compound & space group & case & method & remark & polycrystalline transverse sound velocity [km/s] & θ$_{D}$ from the mean sound velocity [K] \\
\hline
hexagonal Fe$_{2}$LaGe & #194 & - & GGA-PBEsol & - & 2.450 & 309.2 \\
In2Al3As4Sb & Imm2 & - & r²SCAN & - & 2.748 & 306.5 \\
RaSrSTe & Cm & - & PET-MAD-S 1.6 (machine-learned potential) & - & 1.862 & 186.3 \\
monoclinic CuBS$_{2}$ & #4 & - & GGA-PBEsol & - & 3.244 & 434.2 \\
CaIrCoSi2 & F222 & F222 order & MACE-MPA-0 (machine-learned potential) & - & 2.943 & 386.7 \\
tetragonal IrTi$_{5}$ & #123 & - & GGA-PBEsol & - & 2.882 & 381.8 \\
orthorhombic MgSrBaS$_{2}$I$_{2}$ & #63 & - & PET-OMat-S (machine-learned potential) & - & 1.916 & 201.0 \\
Nb2V2Pt & Pm & Pm order with 55% unlike pairs & PET-MAD-S 1.6 (machine-learned potential) & - & 2.321 & 311.2 \\
tetragonal GdCaSeS & #99 & - & GGA-PBEsol & not the ground state & 2.869 & 333.0 \\
monoclinic Sn$_{2}$Pb$_{3}$Se$_{2}$Te$_{3}$ & #12 & - & r²SCAN & - & 1.962 & 205.0 \\
tetragonal Pd$_{4}$Co$_{3}$Fe$_{8}$Mn & #99 & - & GGA-PBEsol & - & 2.922 & 425.3 \\
B2Al2P3Sb & Cm & - & HSE & - & 4.599 & 584.2 \\
tetragonal PdNiFe$_{2}$ & #123 & - & r²SCAN & - & 2.844 & 408.8 \\
Co2NiIr2Al5 & P1 & P1 order & MACE-MPA-0 (machine-learned potential) & - & 3.250 & 463.6 \\
hexagonal Co$_{3}$Mn$_{2}$Si & #194 & - & GGA-PBEsol & - & 3.125 & 463.1 \\
YZrSbO6 & P-31c & - & MACE-MPA-0 (machine-learned potential) & - & 3.452 & 479.0 \\